Computed values

formula & space group & system & theory & remark & defect formation enthalpy ΔH_f [eV] \\
\hline
V3Al & Cmmm & neutral V vacancy (next to 4 Al and 10 V), 36-atom cell, Al-rich & HSE06 & doubtful: it includes the strain energy of another functional's geometry & 2.39 \\
K2Mg2Si2O7 & P-31m & neutral Mg vacancy, 39-atom cell, from the pure elements & r²SCAN+D3(BJ) & - & 10.24 \\
HfSn₄S₉Se & - & neutral Se_S (site 3 of 9) in a sheet, relative to the pure elements, supercell of 30 atoms & HSE06 & - & 0.17 \\
Rb₂KPdF₆ & I4/m & neutral V_F (2-fold site), relative to the pure elements, supercell of 30 atoms & r2SCAN & - & 2.79 \\
NbMo₅Pt₂ & P4̄m2 & neutral V_Nb, relative to the pure elements, supercell of 32 atoms & PBEsol & - & 3.06 \\
Hf₄Se₇Te & P3m1 & neutral Teᵢ, relative to the pure elements, supercell of 36 atoms & PET-OMAD-S (machine-learned potential) & doubtful: it includes the strain energy of another functional's geometry & 1.90 \\
Cd₂HgZn₃Se₆ & P3m1 & neutral Hᵢ, relative to the pure elements, supercell of 36 atoms & r2SCAN & doubtful & 2.10 \\
Ti₄TaV₃C₄ & R3m & neutral Vac_V, relative to the pure elements, supercell of 24 atoms & r2SCAN & - & 3.73 \\
Ga3Al2P2As3 & Cm & neutral As vacancy (next to 3 Al and 1 Ga), 30-atom cell, from the pure elements & PBEsol & doubtful & 3.62 \\
CdSn3Se4 & R-3m & neutral Cd-on-Sn antisite (site 2 of 2), 32-atom cell, from the pure elements & optB86b-vdW & doubtful: it includes the strain energy of another functional's geometry & 0.13 \\
Ca₃Pt₇Al₂ & C2/m & neutral Pt_Ca (20-fold site), relative to the pure elements, supercell of 36 atoms & HSE06 & doubtful: it includes the strain energy of another functional's geometry & 2.17 \\
ZnIn₂ & Fm3̄m & neutral Zn_In, Zn-rich case, periodic cell with 24 atoms & LDA & doubtful: it includes the strain energy of another functional's geometry & 0.77 \\
CsMnTe₂ & P1̄ & neutral Liᵢ, relative to the pure elements, supercell of 32 atoms & LDA & doubtful: it includes the strain energy of another functional's geometry & -1.01 \\
Ti₁₂PtIn₃ & P4/mmm & neutral V_In (site 2 of 2), relative to the pure elements, supercell of 32 atoms & LDA & doubtful: it includes the strain energy of another functional's geometry & 4.03 \\
MnFe₉Co₂ & P4/mmm & neutral Mn_Fe (site 4 of 4), relative to the pure elements, supercell of 24 atoms & PBEsol & - & 0.16 \\
Sc₃HfSn₂C₂ & P3m1 & neutral V_Sc (site 3 of 3), relative to the pure elements, supercell of 32 atoms & HSE06 & doubtful: it includes the strain energy of another functional's geometry & 5.29 \\
La₅Y₃S₈ & R3̄m & neutral V_La (site 1 of 3), relative to the pure elements, supercell of 32 atoms & HSE06 & doubtful: it includes the strain energy of another functional's geometry & 2.25 \\
Ti₂ZrMoC₄ & R3m & neutral V_C (next to 3 Mo and 3 Zr), relative to the pure elements, supercell of 32 atoms & MACE-MPA-0 (machine-learned potential) & - & -0.31 \\
Na₂RuF₆ & P3̄1m & neutral Ru_Na, relative to the pure elements, supercell of 27 atoms & SevenNet-0 (machine-learned potential) & - & 5.20 \\
RuRhPt₂Al₄ & P4mm & neutral V_Al (next to 8 Pt), relative to the pure elements, supercell of 32 atoms & AM05 & doubtful: it includes the strain energy of another functional's geometry & 1.64 \\
cesium sodium yttrium chloride (Cs₂NaYCl₆) & Fm3̄m & neutral V_Cl, relative to the pure elements, supercell of 30 atoms & PBEsol & - & 4.44 \\
Zr₃Nb₂N₅ & C2/m & neutral Hᵢ, relative to the pure elements, supercell of 30 atoms & PET-MAD-S 1.6 (machine-learned potential) & - & 1.28 \\
Nb₂CrPt₉ & P4/mmm & neutral Cr_Pt (site 2 of 4), relative to the pure elements, supercell of 24 atoms & PBEsol & - & 0.89 \\
LaYRu₄ & F4̄3m & neutral Ru_Y, relative to the pure elements, supercell of 24 atoms & r²SCAN+SOC & - & 3.56 \\